DFT results

Calculations on Ti$_{6}$TaIn$_{5}$ (Cmmm) with r²SCAN+SOC yield a density of states within about 0.4 eV of the Fermi level of 0.867 states/eV per atom. With WC, we obtain for Hg at the In position in Mg$_{2}$InBi (Pmmn) (1 in 8) a density of states within about 0.4 eV of the Fermi level of 0.432 states/eV per atom. With BLYP, we obtain for Zr$_{2}$Ag$_{3}$ (I4/mmm) a density of states within about 0.4 eV of the Fermi level of 0.491 states/eV per atom. Calculations on a neutral Ta interstitial in Hf2TaMoSi2 (Pmc21) (24-atom cell) with HSE06 yield a density of states within about 0.4 eV of the Fermi level of 0.264 states/eV per atom.